Cu2ZnSiSe2S2 (space group C2) by r²SCAN => Si–S nearest-neighbor distance 2.16 angstrom, Cu–S nearest-neighbor distance 2.27 angstrom, Si–Se nearest-neighbor distance 2.30 angstrom, Zn–S nearest-neighbor distance 2.37 angstrom